## BiSeBr (space group P3m1), sheet, 2 layers
HLE17 results
remark: doubtful
ionization energy: 7.2 eV

## YTaO4 (yttrium tantalate) (space group Pmn2_1), (100)-oriented surface, film thickness 5.3 Å
r2SCAN+rVV10 results
ionization energy: 6.2 eV